When the (201) surface plane of Y4GaTe3 in Cmmm is calculated with DFT (r2SCAN), the E_vac − EF is 3.3 eV.